Computed values

oxygen vacancy (V_O) close to the interface between amorphous ZrO<sub>2</sub> and amorphous Al<sub>2</sub>O<sub>3</sub> (0.6 Å into the amorphous ZrO2 from interface 1) was studied in TASK (remark: one site in one model; the same calculation in HSE06 missed its lab check), where its ε(+1/0) − E<sub>VBM</sub>, a-ZrO<sub>2</sub> equals 3.56 eV.